First-principles data

| Crystal | Symmetry | System | Method | Energy relative to the unstrained cell [meV/atom] | Mean in-plane stress, positive in tension [GPa] |
|---|---|---|---|---|---|
| Hg4SSe2Te | R3m | +1.5% biaxial strain parallel to (10-10) | SevenNet-0 (machine-learned potential) | 1.974 | 0.679 |